Computed values

When PtPdFeV in I-4m2 is calculated with r2SCAN with spin–orbit coupling, the m_orb(Pd) for M ∥ a is 0.005 Bohr magnetons and the m_orb(Pt) for M ∥ a is 0.091 Bohr magnetons.